1. CoSi2 (space group Fm-3m), randomly placed interstitial C atoms, 2.9 per 100 lattice sites, begun near sites of Co, with those atoms pushed between the sites instead: r2SCAN on PBEsol geometries ΔE per interstitial when the relaxation is started instead from the site chosen by a machine-learned potential 0.19 eV, per-interstitial energy change if relaxed from the site found by a DFT search instead 0.06 eV
2. scandium trialuminide (Al3Sc) (space group Pm-3m, No. 221), hydrogen atoms inserted at random interstitial positions, 5.8 defects per 100 lattice sites, starting position selected by DFT screening: PBEsol (remark: the interstitials may not be on their most stable site) ΔE per interstitial when the relaxation is started instead from the site chosen by a machine-learned potential 0.04 eV
3. titanium disilicide (TiSi2) (space group Cmcm, No. 63), oxygen atoms inserted at random interstitial positions, 12.1 per 100 lattice sites, begun on the site that a later DFT search found: LDA on PBEsol geometries ΔE per interstitial when the relaxation is started instead from the site chosen by a machine-learned potential -0.06 eV